Q: What does DFT-PBEsol give for randomly distributed Ge_Si substitutional defects in cubic CoSi2 (Fm-3m, #225) (18% of Si sites, equivalent to 12.1 per 100 total lattice sites)?
A: The density is 5.66 g/cm³ and the volume change from the perfect crystal with as many sites (uncertain by 0.5 points or more) is 2.5 %.

Task: estimate the rev-vdW-DF2 result for the elementary step *MoOCl4 + *BH2 → *MoOCl3 + *BH2Cl on the Mo(321) surface (remark: this method puts whole depositions too far uphill).
Answer: reaction energy (each species adsorbed separately) -0.08 eV

Task: estimate the r2SCAN+rVV10//rev-vdW-DF2 result for the reaction Rh(acac)(CO)2(g) + 5 O2(g) → Rh(s) + 7 CO2(g) + 7/2 H2(g) (acac: acetylacetonate) (remark: this method missed its lab check, putting depositions too far uphill).
Answer: electronic reaction energy -19.55 eV, reaction free energy with each gas at 1 bar (200 °C) -22.43 eV, reaction free energy with each gas at 1 bar (300 °C) -22.92 eV and reaction free energy with each gas at 1 bar (400 °C) -23.41 eV

Task: estimate the transition-state theory on r2SCAN+rVV10 result for the reaction HfCl4 → HfCl3* + Cl* (with further changes of bonds) on bare NiSi(010) surface, indexed in Pnma with b as the shortest axis (in-plane cell area 1.13 nm², pressure of the gas 10 Pa) (remark: this method missed its lab check on sticking probabilities; other bonds change too; the product is barely a minimum; the slab has a lower form).
Answer: log10 of the reverse rate constant in s⁻¹ (250 °C) 12.2

Q: What does CCSD(T)//ωB97X-D3(BJ) give for the dissociative attachment reaction e⁻ + [CuI]2(g) → CuI⁻(g) + CuI(g) (remark: not checked against measurements)?
A: The thermochemical threshold energy at 0 K is 1.13 eV.

Task: estimate the PBEsol on rescaled r2SCAN geometries result for a free-standing 0.84 nm thick (10-10) film of MoP (P-6m2) (6 atomic layers, unlike faces with the top one P-terminated, with 9.7 Cl atoms/nm² adsorbed in an ordered layer on the top face) (remark: this method missed its lab check on elements' work functions).
Answer: work function (mean of the top and bottom faces) 4.61 eV

Q: What does LAK + a wind-force scattering model give for the vacancy-mediated Nb self-diffusion jump in cubic AlNb3 (Pm-3n, #223) (jump vector (0.5, 0, 0) in fractional coordinates, jump length 2.59 Å) (remark: the same calculation in r2SCAN missed its lab check; the lattice has imaginary phonons in one or more functionals; the calculated sign isn't robust; its sign is often wrong in transition metals)?
A: The electron-wind coefficient K, the wind's effective charge times the resistivity (negative if pushed along the electron flow) (current along the jump) is -55 μΩ cm.

Task: estimate the r2SCAN+rVV10 result for a polar o-phase (Pca21) HfO2 (111) film with 5 layers of metal ions and vacuum on both sides (c-axis polarization, NH-for-O substitution on both sides of the slab (4 per side, cell area 45 Å²)) (remark: not checked against measurements).
Answer: energy of the crystal that it was cut from relative to the bulk monoclinic (P21/c) phase 44.8 meV per cation

Q: What does one-shot HSE06 on r2SCAN+rVV10 orbitals and geometries give for a free-standing (100) film of 6 cation layers cut from rock salt (Fm-3m) ZnO (bare) (remark: this method missed its lab check; the k-mesh can miss a band edge)?
A: The ionisation energy (from the bulk band edge, mean of both faces) is 6.31 eV.

Task: estimate the ωB97M-V/C-PCM//B3LYP-D4 result for the aqueous cleavage of the Si-O bond of Si(OH)F2-OH by OH⁻ (3 additional explicit water molecules, 1 M etchant, associative pathway, not the lowest path found) (remark: this method missed its lab check).
Answer: Gibbs energy barrier at 25 °C (largest rise from the reactants or any minimum reached first) 73.0 kJ/mol

Task: estimate the r2SCAN+rVV10 result for a shorted capacitor of tetragonal (P4mm) PbTiO3 (001) between Ni-ended NiAl(001) electrodes (17 cation planes thick, ending in TiO2, CsCl-type NiAl strained to fit the film, abrupt single-domain model, at the interface that the polarization points toward) (remark: not checked against measurements).
Answer: areal density of contacts from the film's O to the electrode's Ni 13.3 per nm², shortest length of contacts from the film's O to the electrode's Ni 1.94 Å, mean length of contacts from the film's O to the electrode's Ni 1.94 Å, areal density of contacts from the film's Ti to the electrode's Ni 26.6 per nm², shortest length of contacts from the film's Ti to the electrode's Ni 2.64 Å and mean length of contacts from the film's Ti to the electrode's Ni 2.64 Å

Q: What does DFT-r2SCAN give for Gd on the Si site in beta-N4Si3 (remark: the spin is unsure)?
A: The unpaired electrons outside 4f shells (charge 0) is 1 and the unpaired electrons outside 4f shells (charge -1) is 0.0.

Q: What does r2SCAN+rVV10 on rescaled r2SCAN geometries give for H migration by the interstitial mechanism in TiAlN2 (I41/amd) (remark: not checked against measurements; by separate channels that join only at a higher energy)?
A: The migration barrier for diffusion within the (001) plane (without zero-point energy) is 0.34 eV and the migration barrier for diffusion within the (001) plane (with zero-point energy from r2SCAN) is 0.25 eV.

Task: estimate the DFT-r2SCAN result for Si (Fd-3m) with Bi on 3.12% of the Si sites (1.5×10²¹ cm⁻³) (periodic array of neutral dopants, at the undoped r2SCAN lattice, no spin-orbit coupling) (remark: the same calculation in HSE06 missed its lab check).
Answer: optical effective mass (undoped host with as many electrons in rigid bands) 0.369 m_e and unscreened plasma energy (undoped host with as many electrons in rigid bands) 2.41 eV

Q: What does B2GP-PLYP-D3(BJ)//ωB97X-D3(BJ) give for the gas-phase dissociation Mg(vinyl)2 → Mg(vinyl) + C2H3 (remark: not checked against measurements)?
A: The bond dissociation energy at 0 K is 3.04 eV.

Task: estimate the PBEsol at r2SCAN's lattice result for Si on the As site next to S on the As site in cubic AsGa (charge 0, Cs symmetry, local vibrational mode: the highest of 3).
Answer: harmonic wavenumber (64-site cell, one k-point) 380 cm-1